Simulation summary

Within SevenNet-0 (machine-learned potential), alpha-Ti [P63/mmc] (-0.8% biaxial strain in the (0001) plane) (remark: without LO-TO splitting) is found to have a highest-frequency Γ mode without LO–TO splitting of 87 cm^-1.
Ba$_3$In$_2$O$_3$Se$_3$ [#44] was studied in PBE+D3, where its V/N equals 25.7 Å³ per atom.
Within PBEsol, murashkoite (FeP) (biaxially strained by +3% in the (001) plane) is found to have a net magnetic moment μ of 0.00 μ_B/atom.
Within PET-MAD-S 1.6 (machine-learned potential), CsLiCrO$_4$ [#216] (biaxially strained by -1.5% in the (111) plane) (remark: without LO-TO splitting) is found to have a highest-frequency Γ mode without LO–TO splitting of 933 cm^-1.
LaGe$_2$TaO$_6$ [#123] was studied in SevenNet-l3i5 (machine-learned potential), where its V/N equals 15.7 Å³ per atom.
Sc$_6$AlN$_7$ [#166] was studied in PET-OMAD-S (machine-learned potential), where its V/N equals 10.7 Å³ per atom.
Within PBEsol, ordered MnS$_{0.5}$Se$_{0.5}$ [#166] is found to have a lowest zone-center optical phonon frequency (negative if imaginary) of 90.16 cm^-1.
HfTiO4 [Pc] (+0.75% uniaxial strain along [001]) was studied in LAK, where its calculated smallest direct gap equals 3.969 eV.
VN [#186] (at the lattice parameters of MoN) was studied in PBE, where its near-Fermi-level density of states (DOS, window half-width ≈ 0.4 eV) equals 0.548 states/eV per atom.
Cs$_2$NaInI$_6$ [#123] was studied in PBEsol, where its V/N equals 43.4 Å³ per atom.
A sheet of TlGaTe2 (-0.75% uniaxial strain in its plane, at right angles to a shortest lattice vector) was studied in HSE06@PBE (remark: doubtful), where its E$_{vac}$ − E$_{CBM}$ equals 3.79 eV.
Y$_3$AlN$_4$ [#65] was studied in PBEsol, where its V/N equals 13.0 Å³ per atom.
Within PBEsol, L12 AuCu$_3$ (remark: without LO-TO splitting) is found to have a highest-frequency Γ mode without LO–TO splitting of 226 cm^-1.
CdVN$_2$ [#166] (at the lattice parameters of MnVN$_2$) was studied in PBEsol, where its net magnetic moment μ equals 0.24 μ_B/atom.
Within PBE, ordered Ge$_{0.2}$Si$_{0.8}$C [#8] is found to have a min. Si–1NN distance of 1.885 Å and a distance from Si to its farthest first-shell neighbor of 1.908 Å.
Within PET-OMat-S (machine-learned potential), a nanosheet of NiFePBr (uniaxially strained in-plane by +1.6%, normal to a shortest lattice vector, remaining dimensions unchanged) is found to have a strain energy per atom of 1.362 meV/atom and an in-plane uniaxial stress (+ tensile, − compressive) of 0.842 N/m.